Computed values

Within DFT-r2SCAN, Mn3Ge5 (P-4n2) is found to have a volume of 15 Å³ per atom.
Within r2SCAN+rVV10, C16H14N4NiO6S4 (P-1) is found to have a distance to the next valence band of 0.04 eV.
Within r2SCAN+rVV10, trigonal WMoTe2Se2 (P3m1, No. 156) is found to have an energy above hull of 53 meV/atom, a cohesive energy of 4.54 eV/atom, a density of 8.33 g/cm³ and a formation energy with spin-orbit coupling of -0.390 eV/atom.
Within r2SCAN+rVV10, TiSb3S8 (R-3m) is found to have a states at the Fermi level per eV per atom of its element (Ti 3d) of 0.73, a states at the Fermi level per eV per atom of its element (Sb 5s) of 0.20, a states at the Fermi level per eV per atom of its element (Sb 5p) of 0.027 and a states at the Fermi level per eV per atom of its element (S 3p) of 0.19.
Within r2SCAN+rVV10, monoclinic NaAgMg2Br6 (C2/c, No. 15) is found to have an energy above hull of 77 meV/atom, a cohesive energy of 3.08 eV/atom and a density of 3.76 g/cm³.
Within DFT-r2SCAN, orthorhombic MnPd5Au2 (Pbam, No. 55) is found to have a states at the Fermi level per eV per atom of its element (Mn 3d) of 0.11, a states at the Fermi level per eV per atom of its element (Pd 4d) of 0.64 and a states at the Fermi level per eV per atom of its element (Au 5d) of 0.11.
Within r2SCAN+rVV10, orthorhombic K2LiLuSb2 (Ibam, No. 72) is found to have a calculated least direct gap with spin-orbit coupling of 1.39 eV.
Within r2SCAN+rVV10, CaI2 (P-3m1) is found to have a bulk over shear modulus of 1.75, a longitudinal sound speed of 2.48 km/s, a transverse sound speed of 1.42 km/s, a mean sound speed of 1.57 km/s, a Debye temperature of 137 K and a minimum lattice thermal conductivity of 0.25 W/(m K).
Within r2SCAN+rVV10, Cs3Ag3Bi2 (R-3m) is found to have an electron effective mass of 0.37 electron masses.
Within r2SCAN+SOC, Cs3RbBr4 (Cmmm) is found to have a r2SCAN gap with the coupling of 4.78 eV.
Within DFT-r2SCAN, monoclinic Sm(IO3)3 (P2_1/c, No. 14) is found to have an electrons per atom (filled shells, Sm 5d) of 1.2, a band centre from the valence band top (filled shells, Sm 5d) of -3.18 eV, an electrons per atom (filled shells, I 5p) of 2.2, a band centre from the valence band top (filled shells, I 5p) of -4.81 eV, an electrons per atom (filled shells, O 2p) of 4.9 and a band centre from the valence band top (filled shells, O 2p) of -2.04 eV.
Within DFT-r2SCAN, B-type Pm2O3 is found to have a nearest neighbours (Pm–O) of 2.28 Å.
Within DFT-r2SCAN, tetragonal ThMgSi2 (I4_1/amd, No. 141) is found to have a resistivity times mean free path along worst axis of 23.0 ×10⁻¹⁶ Ω m².
Ca12Ni6Ga (Im-3) was studied in DFT-r2SCAN, where its mean Bader charge (Ca) equals 1.17 e, its mean Bader charge (Ni) equals -1.76 e and its mean Bader charge (Ga) equals -2.59 e.
monoclinic Ni2FeTe6 (C2/m, No. 12) was studied in r2SCAN+rVV10, where its plasma frequency equals 3.03 eV, its rms Fermi velocity equals 4.35 ×10⁵ m/s, its resistivity times mean free path equals 25.5 ×10⁻¹⁶ Ω m², its lowest plasma frequency equals 2.32 eV, its highest plasma frequency equals 3.52 eV and its resistivity times mean free path along best axis equals 19.6 ×10⁻¹⁶ Ω m².
Within r2SCAN+rVV10, AgCuHgI4 (P222) is found to have an energy above hull of 11 meV/atom, a cohesive energy of 2.24 eV/atom, a density of 6.03 g/cm³ and a formation energy with spin-orbit coupling of -0.254 eV/atom.